Computed values

| Crystal | Space group | System | Theory | Result |
|---|---|---|---|---|
| As2Se3 | - | nanosheet, under an in-plane biaxial strain of +1.2% | HSE06@PBE | theoretical smallest direct gap 1.328 eV |
| Cu4Zn2SiGeS8 | C2 | +3% uniaxial strain along [010], other dimensions held | BEEF-vdW | electron effective mass 0.21 electron masses |
| Y5FeAg4 | P4/mmm, no. 123 | - | DFT-HSE06 | density of states within about 0.2 eV of the Fermi level 0.478 states/eV per atom; spin polarisation near the Fermi level 9.55 %; largest spin moment on one atom 3.438 μB |
| AlAsSSe3 | P1, no. 1 | uniaxial strain ∥ [010]: +1.6%, transverse dimensions constant | DFT-PBEsol | energy relative to the unstrained cell 0.274 meV/atom; uniaxial stress, positive in tension 0.454 GPa |